{"compound": "MgNiF4", "space_group": "I41md", "method": "r²SCAN+U", "Ni 3d electron count per atom (filled states)": 8.1, "Ni 3d-band center vs. VBM (occupied states) [eV]": -1.49, "F 2p electron count per atom (filled states)": 5.8, "F 2p-band center vs. VBM (occupied states) [eV]": -3.02}
{"compound": "CaLaMo2O8", "space_group": "I-4", "method": "r²SCAN+U", "La 5d electron count per atom (filled states)": 1.1, "La 5d-band center vs. VBM (occupied states) [eV]": -5.30, "La 4f electron count per atom (filled states)": 0.2, "La 4f-band center vs. VBM (occupied states) [eV]": -4.22, "Mo 4d electron count per atom (filled states)": 3.4, "Mo 4d-band center vs. VBM (occupied states) [eV]": -6.09}
{"compound": "triclinic Ba2MgMo4O10(SeO3)4", "space_group": "P1", "method": "r²SCAN+U", "average electron effective mass [m0]": 23.00}
{"compound": "triclinic SeF", "space_group": "P1", "method": "r²SCAN with spin–orbit coupling", "spin splitting ΔEVB [meV]": 11, "valence-band spin-splitting strength αv [eV Å]": 0.21, "SOC-induced conduction-band spin splitting [meV]": 16, "SOC-induced spin-splitting parameter α (conduction band) [eV Å]": 0.24}
{"compound": "monoclinic SrCo(PO4)2", "space_group": "C2/m", "method": "r²SCAN+U", "elastic stiffness C44 [GPa]": 54.1, "elastic stiffness C55 [GPa]": 54.3, "elastic stiffness C66 [GPa]": 63.5, "elastic stiffness C15 [GPa]": -21.0, "elastic stiffness C25 [GPa]": -19.5, "elastic stiffness C35 [GPa]": -16.6}
{"compound": "tetragonal ordered AlSb0.5P0.5", "space_group": "I-42d", "method": "DFT-HSE06", "calculated band-gap energy [eV]": 1.79}
{"compound": "monoclinic Ba2CrNpS6", "space_group": "C2/m", "method": "DFT-r2SCAN", "E_f [eV/atom]": -1.80}
{"compound": "Nb4Ru4Ir5", "space_group": "I4/m", "method": "DFT-r2SCAN", "mean ε2 over 800–2500 nm (interband only, no Drude term)": 58}
{"compound": "rhombohedral Ca3Pd2Au7", "space_group": "R-3m", "method": "DFT-r2SCAN", "Pd 4d electron count per atom (filled states)": 9.6, "centroid of the occupied Pd 4d PDOS (EF = 0) [eV]": -2.33, "Au 5d electron count per atom (filled states)": 9.7, "centroid of the occupied Au 5d PDOS (EF = 0) [eV]": -4.84}
{"compound": "C15 NbBe2", "method": "DFT-r2SCAN", "EFG Vzz (Nb) [×10²¹ V/m²]": 0.00, "EFG Vzz (Be) [×10²¹ V/m²]": 0.38, "Be quadrupolar asymmetry parameter ηQ": 0.00, "magnitude of the Be quadrupole coupling constant [MHz]": 0.480, "highest NQR transition frequency for Be [MHz]": 0.240}
{"compound": "trigonal V2Mn4Ga3", "space_group": "P-3m1", "method": "DFT-r2SCAN", "V 3d electron count per atom (filled states)": 3.9, "centroid of the occupied V 3d PDOS (EF = 0) [eV]": -1.96, "Mn 3d electron count per atom (filled states)": 5.7, "centroid of the occupied Mn 3d PDOS (EF = 0) [eV]": -2.83, "Ga 4s electron count per atom (filled states)": 1.2, "centroid of the occupied Ga 4s PDOS (EF = 0) [eV]": -7.50}
{"compound": "HfRuPtZn", "space_group": "F-43m", "method": "DFT-r2SCAN", "Hf 5d electron count per atom (filled states)": 3.1, "centroid of the occupied Hf 5d PDOS (EF = 0) [eV]": -3.48, "Ru 4d electron count per atom (filled states)": 7.6, "centroid of the occupied Ru 4d PDOS (EF = 0) [eV]": -2.35, "Pt 5d electron count per atom (filled states)": 8.9, "centroid of the occupied Pt 5d PDOS (EF = 0) [eV]": -4.45}
{"compound": "orthorhombic LaRhGe2", "space_group": "Immm", "method": "DFT-r2SCAN", "R(450 nm) [%]": 44, "R(550 nm) [%]": 48, "R(633 nm) [%]": 46, "R(650 nm) [%]": 46}
{"compound": "YPd9Bi2", "space_group": "P4/mmm", "method": "DFT-r2SCAN", "color coordinate L*": 82, "colour parameter a*": 0.00, "b*": 3, "CIELAB chroma": 3}
{"compound": "orthorhombic Cs2LiInBi2", "space_group": "Ibam", "method": "r²SCAN+rVV10", "magnitude of the Li quadrupole coupling constant [MHz]": 0.055, "highest NQR transition frequency for Li [MHz]": 0.032, "EFG Vzz (In) [×10²¹ V/m²]": 2.85, "In quadrupolar asymmetry parameter ηQ": 0.13, "magnitude of the In quadrupole coupling constant [MHz]": 53.2, "highest NQR transition frequency for In [MHz]": 8.86}
{"compound": "monoclinic LiTlAgCl5", "space_group": "C2/c", "method": "r²SCAN+rVV10", "E_f [eV/atom]": -1.14}
{"compound": "monoclinic Ca5MnP4", "space_group": "Cm", "method": "DFT-r2SCAN", "conduction-band effective mass along b [m0]": 0.32, "me* (29° from c*) [m0]": 1.1, "electron effective mass along an axis tilted 5 degrees from [10−1] [m0]": 1.1}
{"compound": "hexagonal Sc5Pt3", "space_group": "P63/mcm", "method": "DFT-r2SCAN", "ρλ along the worst axis [×10⁻¹⁶ Ω m²]": 27.2}
{"compound": "monoclinic Ba2CeNpS6", "space_group": "P21/c", "method": "r²SCAN+rVV10 shifted to the HSE06 gap", "RI (long-wavelength limit)": 2.47, "electronic contribution to the dielectric constant": 6.08, "n(589 nm)": 2.82, "optical birefringence (λ → ∞)": 0.016, "birefringence Δn at 589 nm": 0.035, "threshold energy for direct absorption of 1 per micrometer [eV]": 2.23}
{"compound": "La3Ru2Ga3", "space_group": "C2/m", "system": "99Ru Mössbauer spectrum", "method": "DFT-r2SCAN", "δ(Ru) relative to metallic Ru [mm/s]": -0.20, "Ru quadrupole coupling constant [mm/s]": 1.38, "EFG Vzz (Ru) [×10²¹ V/m²]": 17.9, "Ru quadrupolar asymmetry parameter ηQ": 0.71}
{"compound": "trigonal Sr3NiIr2O9", "space_group": "P-3m1", "method": "DFT-HSE06", "calculated band-gap energy [eV]": 0.00}
{"compound": "monoclinic CmTa2O7", "space_group": "C2/m", "method": "DFT-r2SCAN", "⟨V_Bader⟩(Cm) [Å^3]": 15.3, "mean Bader atomic volume of tantalum [Å^3]": 9.0, "mean Bader atomic volume of oxygen [Å^3]": 12.7}
{"compound": "high-temperature tetragonal La2NiO4", "measured": "band gap = 4.0 eV (K2NiF4 type)", "method": "GW (G0W0 from r²SCAN)", "calculated smallest direct gap [eV]": 2.36, "calculated electronic band gap Eg with SOC included [eV]": 2.01, "QP weight at the VBM": 0.71, "Z factor at the conduction band edge": 0.81}
{"compound": "orthorhombic FeRhPt", "space_group": "Cmcm", "method": "DFT-r2SCAN", "rigidity modulus [GPa]": 85.9, "Young's modulus (Y) [GPa]": 229, "Poisson's ratio": 0.33, "ρ [g cm⁻³]": 14, "inverse volume compressibility [GPa]": 224, "universal anisotropy factor AU": 1.2}